Simulation summary

SiHOH/Mo(110) by rev-vdW-DF2 → net Bader charge of the adsorbate -0.39 e, adsorption-induced work function shift Δφ for a surface area of 1.12 nm² per adsorbate -0.12 eV, top harmonic vibrational frequency of the adsorbed species 3708 cm^-1
IrH(PF3)3 adsorbed on Ir(111) by rev-vdW-DF2 → net Bader charge of the adsorbate 0.02 e, adsorption-induced work function shift Δφ for a surface area of 1.61 nm² per adsorbate 0.01 eV, top harmonic vibrational frequency of the adsorbed species 1533 cm^-1
ZnCl2 adsorbed on α-cristobalite SiO2(101) with 4.9 × 10¹⁴ single silanols per cm², coverage 0.61 per nm², intact by r2SCAN+rVV10 → net Bader charge of the adsorbate -0.02 e, change in vacuum level on adsorption 0.61 eV
Si(OH)(OtBu)3 adsorbed on hydroxylated α-Al2O3(0001), with 15.3 bridging OH per nm², coverage 0.73 per nm², intact by r2SCAN+rVV10 → net Bader charge of the adsorbate -0.04 e, change in vacuum level on adsorption 0.11 eV
Ru(cyclo[CCHCHCHCH])Cp adsorbed on Ru(10-11) by rev-vdW-DF2 → net Bader charge of the adsorbate -0.27 e, adsorption-induced work function shift Δφ for a surface area of 1.59 nm² per adsorbate -0.94 eV, top harmonic vibrational frequency of the adsorbed species 3158 cm^-1
HCl adsorbed on GaAs(100)-(2×2), ending in As-S pairs, coverage 0.78 per nm², intact by r2SCAN+rVV10 → net Bader charge of the adsorbate -0.05 e, change in vacuum level on adsorption 0.08 eV
RhH(CO)2/Rh(111) by rev-vdW-DF2 → net Bader charge of the adsorbate -0.44 e, adsorption-induced work function shift Δφ for a surface area of 1.01 nm² per adsorbate 0.10 eV, top harmonic vibrational frequency of the adsorbed species 1793 cm^-1
CF4/θ-TaN(0001), bare Ta termination, coverage 1.12 per nm², intact by r2SCAN+rVV10 (remark: the surface is metastable, as it has a lower form) → net Bader charge of the adsorbate -0.06 e, work function change upon adsorption -0.16 eV